| compound | case | theory | result |
|---|---|---|---|
| gas-phase transition state leading from MoO2Br2 and cyclic OSiH2OSiH2OSiH2 to MoO2(OSiH2OSiH2OSiH2Br)Br | singlet path; second reactant: a molecular model of a siloxane ring of three Si; surface modeled: silica | ωB97X-D3(BJ) | distance between the Si and Br atoms of the bond being made 2.42 Å; Mayer bond order (MBO) of the Si–Br bond being formed 0.70 |
| SiH3-Br in water | before any attack on the bond shown by the dash | B3LYP-D4/C-PCM | length of the Si–Br bond to the leaving group 2.266 Å |
| the transition state of the gas-phase ligand exchange BBr3 + SiH2Cl2 → BBr2Cl + SiH2BrCl | singlet path | ωB97X-D3(BJ) | distance between the Si and Br atoms of the bond being made 2.56 Å; Mayer bond order (MBO) of the Si–Br bond being formed 0.60 |
| the gas-phase ligand exchange SiBr4 + AlCl3 → SiBr3Cl + AlBrCl2 | - | ωB97X-D3(BJ) | reacting Si-Br bond length in reactant 1 2.18 Å; Mayer bond index for the Si-Br bond that reacts in the first reactant 1.26; Hirshfeld charge q_Si in reactant 1 0.25 e; reacting Al-Cl bond distance in reactant 2 2.07 Å; Mayer bond order of the reacting Al-Cl bond in the second reactant 1.27; q_Hirshfeld(Al) in reactant 2 0.54 e |